Task: estimate the revPBE result for orthorhombic Sn3SiO8 in Immm, no. 71.
Answer: bulk modulus 163 GPa